compound, space group, system, measured, theory, result
zirconium (Zr), "Fm-3m, No. 225", "(110) surface plane, 7.9 Å thick film", "Zr (α (hcp), P63/mmc): mean surface energy 1.9 J/m²", PBEsol+SOC, γ_surf 1.82 J/m^2
Mg4AgAu5InHg, "P2/m, No. 10", -, -, DFT-r2SCAN, avg. distance from Ag to its 14 NNs 3.022 Å; avg. distance from Au to its 14 NNs 3.088 Å
TaSe2, P-6m2, "Cd substituting for Ta (site 3 of 3), 1 in 12", -, rev-vdW-DF2, density of electronic states g(E) within roughly 0.4 eV on either side of the Fermi level 0.639 states/eV per atom
Hf2Cu2GeSiBiSb, "I212121, No. 24", -, -, PET-OMat-S (machine-learned potential), incompressibility 94 GPa